Task: estimate the r²SCAN on HSE06 geometries result for a defect pair of C at the O position and Mg at the Hf position in HfO4Zr (space group Pc) (polar orthorhombic phase, Hf and Zr in alternate (001) planes, charge +1, spin 1/2, on the O site with 2 Hf and 1 Zr at a mean 2.11 Å, about C1 symmetry, nucleus: O with 1 Mg at 2.03 Å, 2 Zr at 2.15 to 2.17 Å and 1 Hf at 2.22 Å, 3.22 Å from the atom with the most spin) (remark: this charge is never the stable one).
Answer: oxygen-17 quadrupole coupling constant (QCC) 1.37 MHz and ∫(ρ↑ − ρ↓) dV over the atom's Voronoi cell 0.019 electrons

Q: What does r²SCAN on HSE06 geometries give for a defect pair of Si at the Hf position and Zr at the Hf position in o-HfO2 (space group Pca21) (charge -1, spin 1/2, about C1 symmetry, nucleus: O with 1 Si at 1.68 Å and 2 Hf at 2.17 to 2.22 Å, 1.68 Å from the atom with the most spin) (remark: the electron may be partly the host's own; the sign means little, as η is near 1)?
A: The oxygen-17 quadrupole coupling constant (QCC) is 3.09 MHz.

Q: What does r²SCAN on HSE06 geometries give for a defect pair of Si at the Al position and Si at the Al position in θ-Al2O3 (charge -1, spin 1/2, on the Al site with 4 O at a mean 1.77 Å and the Al site with 6 O at a mean 1.93 Å, about Cs symmetry, nucleus: O with 1 Si at 1.70 Å and 2 Al at 1.82 to 1.88 Å, 1.7 Å from the atom with the most spin, mean of 2 alike) (remark: this charge is never the stable one)?
A: The oxygen-17 quadrupole coupling constant (QCC) is 3.34 MHz and the ∫(ρ↑ − ρ↓) dV over the atom's Voronoi cell is 0.084 electrons.

Q: What does r²SCAN on HSE06 geometries give for S on O's site in monoclinic ZrO2 (space group P21/c) (charge +3, spin 1/2, on the O site with 3 Zr at a mean 2.09 Å, about C1 symmetry, nucleus: O with 4 Zr at 2.12 to 2.31 Å, 2.89 Å from the atom with the most spin) (remark: this charge is never the stable one)?
A: The oxygen-17 quadrupole coupling constant (QCC) is -0.70 MHz and the ∫(ρ↑ − ρ↓) dV over the atom's Voronoi cell is 0.026 electrons.

Q: What does HSE06 give for La on Hf's site next to a vacancy of O in HfSiO4 (space group I41/amd) (charge 0, spin 1/2, about Cs symmetry, nucleus: O with 1 Si at 1.64 Å and 2 Hf at 2.11 to 2.32 Å, 3.29 Å from the atom with the most spin, mean of 2 alike) (remark: this charge is never the stable one; the sign means little, as η is near 1)?
A: The oxygen-17 quadrupole coupling constant (QCC) is -3.03 MHz and the η is 0.95.